Calculated properties

Compound & Symmetry & System & Theory & Result \\
\hline
Sr4Ti3O10 & I4/mmm & -1.6% biaxial strain in the (110) plane & GGA-PBEsol & energy relative to the unstrained cell 6.774 meV/atom; mean in-plane stress, positive in tension -5.600 GPa \\
Bi4Sb2S3 & P-3m1 & under biaxial strain of +0.75% in the (0001) plane & rVV10 & energy relative to the unstrained cell 0.909 meV/atom; mean in-plane stress, positive in tension 0.640 GPa \\
rock-salt BaO & Fm-3m & +2.4% uniaxial strain along [001], other dimensions held & GGA-PBEsol & energy relative to the unstrained cell 4.541 meV/atom; uniaxial stress, positive in tension 2.782 GPa \\
AlSb & F-43m & -3.6% biaxial strain in the (001) plane, other dimensions held & GGA-PBEsol & energy relative to the unstrained cell 31.46 meV/atom; mean in-plane stress, positive in tension -5.109 GPa \\
MgZn3O4 & Cmmm & -3.6% uniaxial strain along [100], other dimensions held & GGA-PBEsol & energy relative to the unstrained cell 13.78 meV/atom; uniaxial stress, positive in tension -11.88 GPa \\
Bi2Se3 & P2_1/m & under biaxial strain of -3% in the (100) plane & r²SCAN+SOC & energy relative to the unstrained cell 10.85 meV/atom; mean in-plane stress, positive in tension -1.810 GPa \\
YRhTe & F-43m & (111)-plane biaxial strain: -2.4%, cell clamped out of plane & LDA & energy relative to the unstrained cell 23.61 meV/atom; mean in-plane stress, positive in tension -7.338 GPa \\
Mg2CdZn2S5 & I-4m2 & under biaxial strain of +1.5% in the (001) plane & PET-MAD-S 1.6+D3(BJ) (machine-learned potential) & energy relative to the unstrained cell 1.917 meV/atom; mean in-plane stress, positive in tension 0.943 GPa \\
Ba2BeN2 & I4/mmm & -0.75% uniaxial strain along [100] & revTPSS & energy relative to the unstrained cell 0.317 meV/atom; uniaxial stress, positive in tension -0.629 GPa \\
SiC & I2_12_12_1 & under biaxial strain of +1% in the (001) plane & r²SCAN & energy relative to the unstrained cell 2.169 meV/atom; mean in-plane stress, positive in tension 3.244 GPa \\
PbO & I4/m & +3.6% shear strain between [100] and [001] & LDA & energy relative to the unstrained cell 0.532 meV/atom; shear stress 0.228 GPa \\
Ga2SiS & I-42d & +2% uniaxial strain along [100], other dimensions held & LDA & energy relative to the unstrained cell 2.608 meV/atom; uniaxial stress, positive in tension 2.059 GPa \\
Mg2SnGeN4 & Pmn2_1 & under uniaxial strain of -0.5% in the [100] direction & r²SCAN & energy relative to the unstrained cell 0.250 meV/atom; uniaxial stress, positive in tension -1.261 GPa \\
NiPtCu8 & P4/m & under biaxial strain of -0.8% in the (001) plane & GGA-PBEsol & energy relative to the unstrained cell 0.682 meV/atom; mean in-plane stress, positive in tension -1.308 GPa \\
AuCl & I4_1/amd & under biaxial strain of -1.5% in the (001) plane & GGA-PBEsol & energy relative to the unstrained cell 1.021 meV/atom; mean in-plane stress, positive in tension -0.375 GPa \\
Ba2ZrPbO6 & Fm-3m & under uniaxial strain of +1% in the [111] direction & r²SCAN & energy relative to the unstrained cell 0.928 meV/atom; uniaxial stress, positive in tension 1.942 GPa \\